First-principles data

- tetragonal Co2PtW (100) surface (I-4m2, No. 119), slab thickness = 9.1 Å: LDA near-Fermi-level density of states (DOS, window half-width ≈ 0.2 eV) 1.363 states/eV per atom, spin polarization near the Fermi level -35.49 %, maximum spin magnetic moment on a single atom 1.490 μ_B
- monoclinic BiNiSn6 (110) surface (C2/m, No. 12), slab thickness = 17.1 Å: HSE near-Fermi-level density of states (DOS, window half-width ≈ 0.2 eV) 0.357 states/eV per atom
- orthorhombic Co4NiPd (110) surface (Amm2, No. 38), slab thickness = 6.4 Å: r²SCAN near-Fermi-level density of states (DOS, window half-width ≈ 0.2 eV) 0.903 states/eV per atom, spin polarization near the Fermi level -71.63 %, maximum spin magnetic moment on a single atom 2.091 μ_B
- InNbS2, (11-20)-oriented film, thickness t ≈ 8 Å: r²SCAN near-Fermi-level density of states (DOS, window half-width ≈ 0.2 eV) 0.387 states/eV per atom
- triclinic Al8Ga2V (001) surface (P-1, No. 2), slab thickness = 6.9 Å: HSE near-Fermi-level density of states (DOS, window half-width ≈ 0.2 eV) 0.367 states/eV per atom
- monoclinic Ag8Au3 (100) surface (C2/m, No. 12), slab thickness = 8.7 Å: GGA-PBEsol (remark: doubtful) near-Fermi-level density of states (DOS, window half-width ≈ 0.2 eV) 0.292 states/eV per atom
- BaRuIrGe2 (I-4m2): r2SCAN+SOC near-Fermi-level density of states (DOS, window half-width ≈ 0.2 eV) 0.398 states/eV per atom
- BaIrPdIn2 (P4/nmm), (100) surface, 7.0 Å film: r2SCAN+SOC near-Fermi-level density of states (DOS, window half-width ≈ 0.2 eV) 0.656 states/eV per atom
- monoclinic Se4VZr (001) surface (P21, No. 4), slab thickness = 13.1 Å: GGA-PBEsol near-Fermi-level density of states (DOS, window half-width ≈ 0.2 eV) 0.389 states/eV per atom, spin polarization near the Fermi level 93.22 %, maximum spin magnetic moment on a single atom 1.111 μ_B
- monoclinic As2MgPd7Sb2 (001) surface (C2/m, No. 12), slab thickness = 15.0 Å: HSE near-Fermi-level density of states (DOS, window half-width ≈ 0.2 eV) 0.416 states/eV per atom
- orthorhombic SSc5Se4 (010) surface (Immm, No. 71), slab thickness = 5.3 Å: r²SCAN near-Fermi-level density of states (DOS, window half-width ≈ 0.2 eV) 0.478 states/eV per atom
- tetragonal MnNi5Pt4 (P4/m, No. 83): vdW-DF-cx near-Fermi-level density of states (DOS, window half-width ≈ 0.2 eV) 1.534 states/eV per atom, spin polarization near the Fermi level -22.97 %, maximum spin magnetic moment on a single atom 3.428 μ_B
- hexagonal GaYZn2 (10-10) surface (P63/mmc, No. 194), slab thickness = 3.7 Å: r²SCAN near-Fermi-level density of states (DOS, window half-width ≈ 0.2 eV) 0.842 states/eV per atom
- orthorhombic Mo4NbW2 (Fmmm, No. 69): MVS near-Fermi-level density of states (DOS, window half-width ≈ 0.2 eV) 0.441 states/eV per atom
- Y2CoZn (Fm-3m), (110) surface, 12.0 Å film: LDA near-Fermi-level density of states (DOS, window half-width ≈ 0.2 eV) 0.876 states/eV per atom
- tetragonal CaGaGeRh2 (100) surface (P4/nmm, No. 129), slab thickness = 4.1 Å: GGA-PBEsol near-Fermi-level density of states (DOS, window half-width ≈ 0.2 eV) 0.517 states/eV per atom